DFT results

Within PBE, Al₆Cu₂PdMn₃ in P2/m (P = 4.5 GPa) is found to have a computed band gap of 0.00 eV.
Ba₂CsAsBr₂ in P6̄m2 (+1.5% biaxial strain in (0001), no Poisson relaxation) was studied in HSE06, where its computed band gap equals 1.50 eV.